First-principles data

r²SCAN+rVV10 run on P-3m1 PtS2 (0001)/Fm-3m KCl (100) interface finished: work of separation per unit area = 0.243 J m-2, shortest interfacial contact distance = 3.46 Å, interfacial dipole shift = 0.319 eV